Simulation summary

Crystal; Symmetry; Case; Functional; Remark; Result
amorphous SiO2 with 4.1 OH/nm²; -; "reaction O-[C3H9Si]* + MoO2Br2 → O-MoO2Br* + [C3H9Si]Br at a full inhibitor layer of (dimethylamino)trimethylsilane (bound by SiMe3(NMe2) + H* → SiC3H9* + C2H7N; 2.8 per nm²), less one molecule per cell,, A = 1.45 nm² per cell"; HSE06-D3(BJ)//r2SCAN+rVV10; "not checked against measurements; one patch of a glass that a learned potential made; the slab has a lower form"; "transition-state energy referenced to the reactants at infinite separation 1.06 eV; transition-state energy relative to the adsorbed state 1.78 eV; energy change of reaction from isolated reactants to adsorbed products -0.37 eV; reaction energy from the separated reactants to the separated products 0.32 eV"
CaRu2P2; No. 139; geometry optimized at the r²SCAN level; LAK + Boltzmann transport with a constant mean free path; not checked against measurements; "three-axis average of the transverse orbital MR at a field-mean free path product of 100 T nm 0.36 %; three-axis average of the transverse orbital MR at a field-mean free path product of 1000 T nm 14 %; three-axis-averaged longitudinal orbital magnetoresistance at Bλ = 100 T·nm 0.13 %; three-axis-averaged longitudinal orbital magnetoresistance at Bλ = 1000 T·nm 5.4 %"